Computed values

| Formula | Case | Theory | Remark | Result |
|---|---|---|---|---|
| the reaction SiBr2I* → SiBrI* + Br* on Si-terminated TiSi(210) (axes b < c < a) | - | r²SCAN+rVV10//rev-vdW-DF2 | the same calculation in rev-vdW-DF2 missed its lab check; the saddle is mainly another motion than the bond's breaking | activation barrier from the adsorbed reactant 0.09 eV |
| breakup of surface-bound SiClF₃ into surface-bound SiF₃ and Cl fragments on (021)-oriented, Si-terminated C49 TiSi₂ (crystal axes chosen so that a < c < b) | - | rev-vdW-DF2 | this method missed its lab check; the saddle is mainly another motion than the bond's breaking | activation barrier from the adsorbed reactant 0.39 eV; energy of the transition state relative to the gas-phase reactant 0.15 eV |
| *SiClOH → *OH + *SiCl on the Si-terminated (110) facet of Mo₃Si | - | rev-vdW-DF2 | this method missed its lab check | activation barrier from the adsorbed reactant 0.42 eV |
| Al–acac bond scission (Al(acac)Cl₂* → AlCl₂* + acac*) over Al/Co-terminated CoAl(110) | acac: acetylacetonate | optB88-vdW//rev-vdW-DF2 | the same calculation in rev-vdW-DF2 missed its lab check | activation barrier from the adsorbed reactant 0.86 eV; energy of the transition state relative to the gas-phase reactant -1.14 eV |
| the reaction SiCl2CH3* → CH3* + SiCl2* on Si-terminated ZrSi2(021) (axes c < a < b) | - | r²SCAN+rVV10//rev-vdW-DF2 | the same calculation in rev-vdW-DF2 missed its lab check | activation barrier from the adsorbed reactant 1.71 eV |
| loss of one F atom from adsorbed BF₃ to the Mo(110) surface, leaving BF₂* and F* | - | RPBE//rev-vdW-DF2 | - | activation barrier from the adsorbed reactant 0.40 eV; energy of the transition state relative to the gas-phase reactant 0.45 eV |
| elementary step HfHNCl* → HfHN* + Cl* at the Hf/N-terminated (100) surface of HfN | - | rev-vdW-DF2 | this method missed its lab check; the program warned about an electronic state | activation barrier from the adsorbed reactant 0.86 eV |
| reaction Ru(tmm)(CO)3* → Ru(CO)3* + tmm* on Ru(0001) precovered with 3.1 tmm per nm² | 1.59 nm² cell, tmm: trimethylenemethane | r²SCAN+rVV10//rev-vdW-DF2 | the same calculation in rev-vdW-DF2 missed its lab check on clean surfaces' barriers; only an estimate, as no saddle converged | activation barrier from the adsorbed reactant 1.72 eV; energy of the transition state relative to the gas-phase reactant 1.15 eV |
| elementary step AlClF₂* → AlF₂* + Cl* at the Al/Ni-terminated (110) surface of NiAl | - | rev-vdW-DF2 | this method missed its lab check; the saddle has no imaginary mode on a rigid slab | activation barrier from the adsorbed reactant 0.53 eV; energy of the transition state relative to the gas-phase reactant -1.37 eV |
| *SiH₂N(CH₃)₂ → *N(CH₃)₂ + *SiH₂ on the Si-terminated (101̄2) facet of TaSi₂ | - | optB88-vdW//rev-vdW-DF2 | the same calculation in rev-vdW-DF2 missed its lab check; the barrier may be too low, as DFT didn't follow the whole path | activation barrier from the adsorbed reactant 0.61 eV |
| reaction Mo(NH2)Cp2* → MoCp2* + NH2* on Mo/N-terminated β-Mo2N(001) | - | RPBE//rev-vdW-DF2 | - | activation barrier from the adsorbed reactant 0.54 eV |
| the reaction SiHF2* → SiHF* + F* on Si-terminated MnP-type RhSi(011) (axes b < a < c) | - | RPBE//rev-vdW-DF2 | - | activation barrier from the adsorbed reactant 0.31 eV |
| the reaction C2H6* → C2H5* + H* on Al-terminated Al3Ta(110) | - | optB88-vdW//rev-vdW-DF2 | the same calculation in rev-vdW-DF2 missed its lab check | activation barrier from the adsorbed reactant 1.64 eV; energy of the transition state relative to the gas-phase reactant 1.39 eV |
| Ir(CO)₂* fragmentation step giving Ir(CO)* + CO* on an IrAl(110) slab with an Al/Ir mixed termination | - | optB88-vdW//rev-vdW-DF2 | the same calculation in rev-vdW-DF2 missed its lab check; an earlier saddle may be higher | activation barrier from the adsorbed reactant 0.63 eV |
| H-elimination step cyclo[CH₂CH₂CH₂CHCH]* → cyclo[CH₂CH₂CHCHCH]* + H* on an W(110) slab | - | r²SCAN+rVV10//rev-vdW-DF2 | the same calculation in rev-vdW-DF2 missed its lab check | activation barrier from the adsorbed reactant 0.33 eV; energy of the transition state relative to the gas-phase reactant -1.99 eV |
| SiH₃OCH₃(ads) → SiH₂OCH₃(ads) + H(ads) on Si-terminated NbSi₂(101̄2) | - | r²SCAN+rVV10//rev-vdW-DF2 | the same calculation in rev-vdW-DF2 missed its lab check | activation barrier from the adsorbed reactant 0.02 eV; energy of the transition state relative to the gas-phase reactant -1.25 eV |
| elementary step CHNC* + * → CH* + CN* on Ni(111) | - | RPBE//rev-vdW-DF2 | - | activation barrier from the adsorbed reactant 0.38 eV |
| dissociation of SiFI* into SiF* and I* on Si-terminated hexagonal MoSi₂(101̄1) | - | r²SCAN+rVV10//rev-vdW-DF2 | the same calculation in rev-vdW-DF2 missed its lab check; the surface itself rearranges | activation barrier from the adsorbed reactant 0.33 eV |
| the reaction Al(C2H5)I* → AlI* + C2H5* on Al/Sc-terminated Al3Sc(111) | - | optB88-vdW//rev-vdW-DF2 | the same calculation in rev-vdW-DF2 missed its lab check | activation barrier from the adsorbed reactant 1.17 eV |
| SiF₄* dissociation to SiF₃* + F* on Si-terminated IrSi(011) (cell axes ordered b < a < c) | - | RPBE//rev-vdW-DF2 | the reactant is unbound in this method, so this means little | activation barrier from the adsorbed reactant 0.91 eV |
| reaction CH2C* → CH2* + C* on Sc/Si-terminated ScSi(010) (axes c < a < b) | - | RPBE//rev-vdW-DF2 | the program warned about an electronic state | activation barrier from the adsorbed reactant 1.79 eV |
| the reaction Ta((CH3)3CN)(N(CH3)2)* → Ta((CH3)3CN)* + N(CH3)2* on N-terminated ε-TaN(10-11) | - | RPBE//rev-vdW-DF2 | only an estimate, as no saddle converged | activation barrier from the adsorbed reactant 0.56 eV |
| splitting of surface-bound SiClF₃ into surface-bound SiClF₂ and one fluorine adatom on the nickel/silicon-terminated (010) face of NiSi (b the shortest axis, c the longest) | - | rev-vdW-DF2 | this method missed its lab check | activation barrier from the adsorbed reactant 0.74 eV; energy of the transition state relative to the gas-phase reactant 0.49 eV |
| elementary step Al(CH₃CH(CH₂)CH₃)2F* → Al(CH₃CH(CH₂)CH₃)F* + CH₃CH(CH₂)CH₃* on the Al termination of γ-TiAl(110) | - | RPBE//rev-vdW-DF2 | - | activation barrier from the adsorbed reactant 0.09 eV; energy of the transition state relative to the gas-phase reactant -0.28 eV |